{"compound": "Ir2VTaO8", "space_group": "Immm", "system": "(001) in-plane biaxial strain of +1%", "method": "N12", "total magnetic moment per atom [μB per atom]": 0.00}
{"compound": "GaAg2EuGe", "space_group": "I4mm", "method": "hybrid DFT (HSE06)", "total magnetic moment per atom [μB per atom]": 1.44}